Calculated properties

## intermetallic Sc2Ir3Ga5 in No. 36
r2SCAN results
Ga 4p electron count per atom (filled states): 2.2
occupied Ga 4p band centre relative to E_F: -3.79 eV

## rubidium manganese chloride Rb3Mn2Cl7 in No. 139
r²SCAN+U+rVV10 results
B_0: 29 GPa

## Y(CO3)F in P-62m
r2SCAN results
cell volume per atom: 10.8 Å^3/atom

## intermetallic Ir2In3 in No. 164
r2SCAN results
interband part of Im ε(ω) at a photon energy of 3 eV: 8.2
interband part of Im ε(ω) at a photon energy of 5 eV: 8.5

## intermetallic Ni3Sn in No. 59
r2SCAN results
resistivity–mean free path product along the worst axis: 13.3 ×10⁻¹⁶ Ω m²

## indium tantalum sulfide InTa4S8 in No. 194
r2SCAN results
density of states at the Fermi level: 0.39 per eV per atom

## sodium scandium molybdenum oxide Na3Sc3MoO8 in No. 12
r²SCAN+U shifted to the HSE06 gap results
refractive index (589 nm, nearly ⊥ ab plane): 1.88
589 nm refractive index along an indicatrix axis inclined at 7° to a: 2.07
refractive index at 589 nm for light polarized along b: 2.10

## barium bismuth fluoride Ba8Bi5F in No. 82
r²SCAN+rVV10 results
crystal density: 6.24 g/cm³